First-principles data

According to an optimally tuned hybrid (PBE-based), calcium magnesium orthosilicate olivine has a calculated direct–fundamental bandgap difference (optimally tuned hybrid functional) of 0.00 eV, a SR exact-exchange weight from optimal tuning of 35.5 % and a spread of the Wannier function used for tuning of 1.13 Å².